Crystal & Symmetry & Theory & L* value & a* value & CIELAB yellow-blue coordinate b* & CIELAB chroma \\
\hline
Sc2PdGa & P4/mmm & DFT-r2SCAN & 72 & 0.00 & 6 & 6 \\